DFT results

MgZr3N4 (space group I4/mmm), P substituting for N (next to 2 Mg and 4 Zr), 1 in 20 by PBEsol => substitution energy E<sub>sub</sub> 3.2 eV
Li1 O1 (space group P4<sub>2</sub>/mnm), Na<sub>Li</sub>, sublattice concentration 1/16 by r²SCAN => substitution energy E<sub>sub</sub> 1.0 eV
Au2 Pd9 Zn1 (space group P4/mmm), Cu<sub>Pd</sub> (site 1 of 4), sublattice concentration 1/18 by HSE06 (remark: doubtful: it includes the strain energy of another functional's geometry) => substitution energy E<sub>sub</sub> -0.2 eV
Ba5SbP2 (space group Fmmm), As substituting for P, 1 in 8 by PET-MAD-S 1.6 (machine-learned potential) => substitution energy E<sub>sub</sub> -0.1 eV
Hg1 Se3 Zn2 (space group Cc), As<sub>Se</sub> (site 2 of 3), sublattice concentration 1/18 by MACE-MPA-0 (machine-learned potential) => substitution energy E<sub>sub</sub> 1.2 eV
C1 Hf4 N4 Ti1 (space group I4/m), As<sub>N</sub>, sublattice concentration 1/16 by PBEsol => substitution energy E<sub>sub</sub> 5.1 eV
rock-salt PbTe (space group Fm-3m), W substituting for Pb, 1 in 16 by r²SCAN+rVV10 => substitution energy E<sub>sub</sub> 4.1 eV
Al2 Co1 Cu3 Hf2 (space group P3m1), Cd<sub>Cu</sub> (next to 3 Al, 3 Co, 1 Cu and 4 Hf), sublattice concentration 1/12 by PET-OMat-S (machine-learned potential) => substitution energy E<sub>sub</sub> 1.3 eV
Pt2 S5 Se1 Ti1 (space group P3m1), P<sub>Se</sub>, sublattice concentration 1/4 by r²SCAN+rVV10 => substitution energy E<sub>sub</sub> 1.8 eV
Ga1 P1, Br<sub>P</sub>, sublattice concentration 1/16 by r²SCAN+SOC (remark: doubtful: it includes the strain energy of another functional's geometry) => substitution energy E<sub>sub</sub> 2.8 eV
As3 Ir1 (space group Im-3), Pd<sub>Ir</sub>, sublattice concentration 1/8 by r²SCAN => substitution energy E<sub>sub</sub> 1.5 eV
As1 In7 P1 Sb5 (space group P1), Se<sub>Sb</sub> (site 4 of 5), sublattice concentration 1/10 by optB88-vdW (remark: doubtful: it includes the strain energy of another functional's geometry) => substitution energy E<sub>sub</sub> -0.5 eV
Ag2 La5 Sb1 (space group I4/mcm), Li<sub>Ag</sub>, sublattice concentration 1/8 by PET-MAD-S 1.6 (machine-learned potential) => substitution energy E<sub>sub</sub> 0.6 eV
AlB2-type NbB<sub>2</sub>, Cu<sub>Nb</sub>, sublattice concentration 1/8 by LDA (remark: doubtful: it includes the strain energy of another functional's geometry) => substitution energy E<sub>sub</sub> 3.3 eV
Au3Ag2Bi3 (space group P63/mcm), Zn substituting for Ag, 1 in 8 by r²SCAN+SOC (remark: doubtful: it includes the strain energy of another functional's geometry) => substitution energy E<sub>sub</sub> 0.1 eV
Ti5Si3 (space group P63/mcm), Zn substituting for Si, 1 in 18 by PBEsol => substitution energy E<sub>sub</sub> 2.0 eV
In2 Sb1 Se1 (space group P4/mmm), Sn<sub>In</sub> (next to 2 Sb and 4 Se), sublattice concentration 1/16 by r²SCAN (remark: doubtful) => substitution energy E<sub>sub</sub> 0.3 eV
tetragonal AgGaS<sub>2</sub>, Nb<sub>Ga</sub>, sublattice concentration 1/8 by r²SCAN => substitution energy E<sub>sub</sub> 0.6 eV
Al4 Au3 Ga1 La2 (space group C222), Lu<sub>La</sub>, sublattice concentration 1/6 by r²SCAN => substitution energy E<sub>sub</sub> 0.9 eV
As1 Pd2 Te1 (space group P2<sub>1</sub>/c), Ge<sub>As</sub>, sublattice concentration 1/8 by BEEF-vdW (remark: doubtful: it includes the strain energy of another functional's geometry) => substitution energy E<sub>sub</sub> -0.2 eV
Cu2ZnSnSe4 (space group I-42m), rhenium replacing tin, site fraction 1/5 by r²SCAN => substitution energy E<sub>sub</sub> 2.3 eV
Sr2SnF8 (space group C2/m), Ge substituting for Sn, 1 in 4 by PET-OMat-S (machine-learned potential) => substitution energy E<sub>sub</sub> 0.2 eV
Ge3 Hf3 Ti2 (space group P6<sub>3</sub>/mcm), Sn<sub>Ge</sub>, sublattice concentration 1/12 by r²SCAN+SOC (remark: doubtful: it includes the strain energy of another functional's geometry) => substitution energy E<sub>sub</sub> 1.1 eV
Cs4 F12 Fe2 K1 Li1 (space group R-3m), Pb<sub>Fe</sub>, sublattice concentration 1/4 by HSE06 (remark: doubtful: it includes the strain energy of another functional's geometry) => substitution energy E<sub>sub</sub> 3.6 eV
Mg3MnN3 (space group Cmcm), P substituting for N (6-fold site), 1 in 12 by PBEsol (remark: doubtful: it relaxed to a cell whose proportions differ from the given one's by over 8%) => substitution energy E<sub>sub</sub> 2.6 eV
Mg2Si (space group Pnma), Sn substituting for Mg (12-fold site), 1 in 16 by MACE-MPA-0 (machine-learned potential) => substitution energy E<sub>sub</sub> 0.7 eV
Au1 Br4 Fr5 (space group Fmmm), Se<sub>Br</sub> (site 2 of 2), sublattice concentration 1/12 by HSE06 => substitution energy E<sub>sub</sub> 2.8 eV
Co8 Ta3 W1 (space group P3m1), Ti<sub>Ta</sub> (next to 12 Co, 1 Ta and 3 W), sublattice concentration 1/9 by SG4 (remark: doubtful: it includes the strain energy of another functional's geometry) => substitution energy E<sub>sub</sub> -0.1 eV
Bi1 In1 O4 (space group P2/c), F<sub>O</sub> (next to 2 Bi and 1 In), sublattice concentration 1/16 by HSE06 (remark: doubtful: it includes the strain energy of another functional's geometry) => substitution energy E<sub>sub</sub> -1.5 eV
Ga1 Ge1 Mn1 (space group P4/nmm), Ni<sub>Ge</sub>, sublattice concentration 1/8 by PET-OMat-S (machine-learned potential) => substitution energy E<sub>sub</sub> 0.1 eV
BaBi3 (space group Pm-3m), Si substituting for Bi, 1 in 24 by MACE-MPA-0 (machine-learned potential) (remark: doubtful: the cell's symmetry or starting geometry may have kept it from a lower structure) => substitution energy E<sub>sub</sub> 1.4 eV
AlB2-type ZrB<sub>2</sub>, Br<sub>B</sub>, sublattice concentration 1/16 by PET-MAD-S 1.6 (machine-learned potential) => substitution energy E<sub>sub</sub> 7.4 eV